Calculated properties

crystal  space group  functional  remark  highest-frequency Γ mode without LO–TO splitting [cm^-1]
trigonal CuRu2Ti3  P-3m1  MACE-MPA-0 (machine-learned potential)  without LO-TO splitting  248
trigonal FeH6NaRb2  P-3m1  BEEF-vdW  without LO-TO splitting  1550